DFT results

r2SCAN gives beta-Si3N4 (space group P63/m) (+2.25% shear strain between [0001] and [11-20]) a calculated smallest valence-to-conduction band gap at the same k-point of 5.207 eV. As measured, unstrained Si3N4 (γ, spinel, Fd-3m) has a band gap of 5.05 eV (direct).